{"formula": "B₂Ba₃Mn₃O₁₂", "sg": "P-62m", "xc": "PBE+U", "lattice constant a [Å]": 8.685, "lattice constant c [Å]": 3.862}
{"formula": "Hf₂Se₅TeZr", "sg": "Cm", "case": "-3% biaxial strain in the (100) plane", "xc": "PBE+D3(BJ)", "lattice constant a [Å]": 14.27, "lattice constant b [Å]": 3.632, "lattice constant c [Å]": 8.716, "density [g/cm³]": 7.380, "mean distance to the nearest neighbour [Å]": 2.665, "shortest distance from Se to its first shell of neighbours [Å]": 2.616}
{"formula": "Cd₃Se₂Te₄Zn₃", "sg": "P3m1", "xc": "GGA-PBE", "lattice constant a [Å]": 4.411, "lattice constant c [Å]": 21.69, "density [g/cm³]": 5.459, "mean distance to the nearest neighbour [Å]": 2.646, "shortest distance from Te to its first shell of neighbours [Å]": 2.658, "longest distance from Te to its first shell of neighbours [Å]": 2.846}
{"formula": "Al₂BN₃", "sg": "P3m1", "case": "at 9 GPa", "xc": "GGA-PBEsol", "lattice constant a [Å]": 2.901, "lattice constant c [Å]": 7.130, "density [g/cm³]": 3.413, "mean distance to the nearest neighbour [Å]": 1.703, "shortest distance from N to its first shell of neighbours [Å]": 1.509, "longest distance from N to its first shell of neighbours [Å]": 1.863}